DFT results

a-InGaZnO$_4$ (cooling rate 3 K/ps), Ga atom (bonded to 4 O at 1.80 to 1.89 Å), non-defective cell, melt-quench realization 2 by r2SCAN (remark: such values missed their lab check; a learned potential made the glass) → ⁷¹Ga quadrupole coupling constant (C_Q) 19.1 MHz, quadrupole asymmetry parameter η 0.64